At the r²SCAN+U, with HSE06's ε∞ level, FeO (C2/c) shows a max. Gamma-point phonon frequency (incl. LO/TO splitting) of 601 cm^-1 and a polar coupling factor 1/ε(∞) − 1/ε(0) of 0.139.
According to AMSET without the carriers' screening of phonons (r²SCAN's bands fitted to HSE06's, with spin-orbit coupling), Zn$_3$TeSe$_2$ (Cc) has an AMSET-calculated hole mobility μ$_h$ at 600 K of 20 cm2/V·s, a peak thermoelectric power factor (PF) for holes calculated with AMSET at 600 K of 10.5 μW/(cm K²), an AMSET thermopower at 600 K for 10¹⁹ cm⁻³ hole doping of 384 uV/K, a ZT_max (p-type, T = 600 K, κ$_{ph}$ assumed) of 0.44, a μ$_h$ (AMSET, 600 K, second-best axis) of 16 cm2/V·s and a polar optical phonon scattering rate of holes in the pure crystal at 600 K of 126.5 per ps.
According to DFT-r2SCAN, LiSbTeO$_6$ (P-31c) has a formation energy from the elements of -1.46 eV per atom.
According to DFT-r2SCAN, Cu$_2$SnSe$_2$S (Cc) has an atomic volume of 22.1 Å³/atom.
According to DFT-r2SCAN, Sc$_3$CBi (Pm-3m) has a degree of cancellation of the positive thermal expansivity contribution by negative-γ phonon modes at T = 300 K (r2SCAN meta-GGA) of 0.00 % and an orientationally averaged coefficient of linear thermal expansion α$_L$ at 300 K from fully quasiharmonic r²SCAN calculations of 10.9 ×10⁻⁶ K⁻¹.
According to DFT-r2SCAN, triple perovskite LiBa$_3$Os$_2$O$_9$ has a shear modulus μ of 37 GPa and an elastic modulus of 99 GPa.
At the DFT-r2SCAN level, Zr$_3$Au$_2$Al (Fd-3m) shows a net transport spin polarization along the majority-spin direction of 0.00 %, an ω$_p$,min over all directions of 1.84 eV, a ħω_p (largest principal component) of 1.84 eV, a ρλ product of 30.5 10⁻¹⁶ Ω m², a ρλ figure of merit along the optimum axis of 30.5 10⁻¹⁶ Ω m² and a ρλ figure of merit along the least favorable axis of 30.5 10⁻¹⁶ Ω m².
According to DFT-r2SCAN, the (102) surface of ZnBeSe2 (I-42d) has a γ$_{surf}$ of 0.48 J/m^2.